Q: What does r²SCAN+U give for orthorhombic copper niobium oxide CuNb2O6 (Immm, No. 71)?
A: The site magnetic moment (max.) is 0.69 Bohr magnetons, the μ_0M_s is 0.00 T and the energetic preference for ferromagnetism over the lowest-lying alternative ordering is -6.6 meV per magnetic atom.

Q: What does GGA-PBEsol give for LiRhSn (Cmcm)?
A: The volume per atom is 17.0 A^3/atom.

Task: estimate the r²SCAN+rVV10 result for trigonal HfTa3C3Bi2 (P3m1, No. 156).
Answer: ΔH_f -0.55 eV/atom

Task: estimate the r2SCAN meta-GGA result for Ta5AlC6 (C2/m).
Answer: calculated band gap E_g 0.00 eV

Task: estimate the r2SCAN meta-GGA result for cubic lanthanum bismuth gallium oxide La3Bi2Ga3O12 (Ia-3d, No. 230).
Answer: rigidity modulus 52 GPa and Young's modulus E 139 GPa

Task: estimate the r2SCAN meta-GGA result for the (100) surface of Cs3W2Si2N8 (Pmm2).
Answer: surface formation energy 0.70 J/m²

Q: What does HSE06 hybrid DFT give for tetragonal KBaMnUO6 (P4/nmm, No. 129)?
A: The calculated band gap E_g is 3.18 eV.

Task: estimate the r2SCAN meta-GGA result for the (112) surface of Ba2CuUO6 (I4/m) (on: anion).
Answer: ΔE_H* (anion site) -1.17 eV